{"formula": "BiLaS", "sg": "I4/mmm, no. 139", "xc": "HSE06", "calculated band gap in the presence of spin-orbit coupling [eV]": 0.00}
{"formula": "CdF6MoTl2", "sg": "Fm-3m, no. 225", "xc": "r²SCAN+U", "calculated band gap in the presence of spin-orbit coupling [eV]": 0.00}
{"formula": "GeSc6Se2Te3", "sg": "C2/m, no. 12", "xc": "HSE06", "calculated band gap in the presence of spin-orbit coupling [eV]": 0.00}
{"formula": "In2Sn2Sr", "sg": "P-3m1, no. 164", "xc": "r2SCAN", "calculated band gap in the presence of spin-orbit coupling [eV]": 0.00}